DFT results

formula; symmetry; case; theory; remark; result; experiment
(100) MgSbSe2I surface; C2/m, no. 12; film 13.2 angstroms in thickness; HSEsol; -; calculated band gap 1.47 eV; -
Mg3Au; P63cm, no. 185; indium-on-gold substitution, 1 in every 6 substituted; BLYP; doubtful: it includes the strain energy of another functional's geometry; energy of substitution 1.76 eV; -
RuNi8; I4/mmm, no. 139; -; HSE06 hybrid DFT; -; "density of electronic states g(E) within roughly 0.4 eV on either side of the Fermi level 0.328 states/eV per atom; near-EF spin polarization -31.16 %; max. atomic spin moment ms 1.958 Bohr magnetons"; -
(11-20) RbLiHgF6 surface; P312, no. 149; film 10.8 angstroms in thickness; MS0; -; conduction band minimum below the vacuum level 7.67 eV; -
MgAuCu2; I4/mmm; -; r2SCAN+SOC; -; "density of electronic states g(E) within roughly 0.2 eV on either side of the Fermi level 0.285 states/eV per atom; avg. Fermi velocity vF 10.92 10⁵ m/s"; -
(11-20) In3Al2PSb4 surface; R3m, no. 160; film 6.6 angstroms in thickness; HSE12s; -; ionization potential 5.28 eV; -
(111) Fr2WBr6 surface; Fm-3m, no. 225; film 6.2 angstroms in thickness; r2SCAN meta-GGA; -; "mean nearest-neighbour (NN) spacing 2.817 Å; film thickness measured between the outermost atomic centers 2.959 Å; smallest interatomic separation 2.540 Å"; -
Zn3AsBr2I; Pm; neutral I-on-Br antisite (2-fold site), 28-atom cell; r2SCAN meta-GGA; -; "calculated widest DOS gap near the Fermi level EF 1.900 eV; calculated energy separation between the highest filled and lowest empty states 1.900 eV"; -
ordered Mg0.5Hg0.5O; R-3m, no. 166; -; DFT-LDA; -; "calculated widest DOS gap near the Fermi level EF 1.843 eV; calculated energy separation between the highest filled and lowest empty states 1.843 eV"; -
Rb4CaCdSn2; C2/m, no. 12; -; optB88-vdW; -; "density of electronic states g(E) within roughly 0.4 eV on either side of the Fermi level 0.439 states/eV per atom; maximum zone-centre phonon frequency ω_max of the modelled cell 212.8 1/cm; ΔE_mix vs. Cmcm Rb2CdSn and Cmcm Rb2CaSn -20.59 meV per atom"; -
SrAuBi2; -; (100) film, thickness: approx. 7 Å, indexing: ordered cell, substitution: Ba for outermost Sr; BEEF-vdW; doubtful; density of electronic states g(E) within roughly 0.2 eV on either side of the Fermi level 0.612 states/eV per atom; -
ZnSiO3; Ibam, no. 72; cobalt-on-silicon substitution, 1 in every 8 substituted; HSE06 hybrid DFT; doubtful: it includes the strain energy of another functional's geometry; energy of substitution 6.99 eV; -
RhNiPt3; Cm, no. 8; -; MACE-MPA-0 (machine-learned potential); -; enthalpy of formation -0.04 eV atom⁻¹; -
CoPd3; I4/mmm; (100) surface, 7.6 Å film; r2SCAN meta-GGA; -; "density of electronic states g(E) within roughly 0.2 eV on either side of the Fermi level 0.865 states/eV per atom; near-EF spin polarization -62.94 %; max. atomic spin moment ms 2.341 Bohr magnetons"; -
ordered Ba0.75Sr0.25; Cmcm, no. 63; neutral barium vacancy defect (next to 4 Ba and 4 Sr), 32-atom supercell; HSE06 hybrid DFT; -; density of electronic states g(E) within roughly 0.4 eV on either side of the Fermi level 1.297 states/eV per atom; -
ordered Ga0.25Al0.75P; Pmm2, no. 25; -0.75% in-plane biaxial strain, (100)-oriented (pseudocubic {110}); GW (G0W0 from HSE06); -; "calculated widest DOS gap near the Fermi level EF 2.175 eV; calculated energy separation between the highest filled and lowest empty states 2.175 eV"; -
SrCu2O3; Cmmm, no. 65; zinc-on-copper substitution, 1 in every 12 substituted; DFT (PBEsol); -; density of electronic states g(E) within roughly 0.4 eV on either side of the Fermi level 0.292 states/eV per atom; -
(110) MgYHgTl surface; F-43m, no. 216; film 12.7 angstroms in thickness; r2SCAN meta-GGA; -; work function φ 3.91 eV; -
AgBSe2; -; neutral silver-on-selenium antisite defect (3-fold site) in a sheet, 32 atoms per supercell, pure elements as reference; DFT-LDA; doubtful: it includes the strain energy of another functional's geometry; ΔEf 2.80 eV; -
ZrPbO4; I41/a, no. 88; -; SOGGA; -; hole effective mass (harmonic mean over directions) 2.515 m_e; -
CdS; R3m, no. 160; -; r2SCAN meta-GGA; -; calculated band gap 1.60 eV; CdS (phase not stated): band gap 2.42 eV (direct, bulk)
(101) Au2Sn surface; I4/mmm, no. 139; film 10.2 angstroms in thickness; DFT (PBEsol); -; work function φ 4.30 eV; -
Ta2W3Mo4; P-3m1; (11-20) surface, 8.9 Å film; DFT (PBEsol); -; work function φ 4.69 eV; -
Ta8Mo; I4/mmm, no. 139; neutral interstitial carbon, 27 atoms per supercell, pure elements as reference; PET-OMAD-S (machine-learned potential); -; ΔEf -0.98 eV; -